First-principles data

Q: What does PET-OMat-S (machine-learned potential) give for Nb6Ti7 in #166?
A: The formation energy from the elements is 0.12 eV atom⁻¹.

Q: What does DFT-HSE06 give for HfTaAg in P4/nmm?
A: The formation energy from the elements is -0.04 eV atom⁻¹.

Task: estimate the r2SCAN+rVV10 result for Li2GeI4 in I4/mmm.
Answer: formation energy from the elements -0.91 eV atom⁻¹

Q: What does PET-OMAD-S+D3(BJ) (machine-learned potential) give for InAlSe3 in #36?
A: The formation energy from the elements is -0.61 eV atom⁻¹.

Task: estimate the DFT-r2SCAN result for Ti2RuNiBi2 in #122.
Answer: formation energy from the elements -0.36 eV atom⁻¹

Task: estimate the SevenNet-0 (machine-learned potential) result for La2IrGe in #11 (remark: doubtful: it relaxed to a cell whose proportions differ from the given one's by over 8%).
Answer: formation energy from the elements -0.83 eV atom⁻¹

Task: estimate the MACE-MPA-0 (machine-learned potential) result for UPtSb in P63/mmc.
Answer: formation energy from the elements -0.50 eV atom⁻¹

Task: estimate the DFT-PBEsol result for Sr2In2Se5 in #46.
Answer: formation energy from the elements -1.14 eV atom⁻¹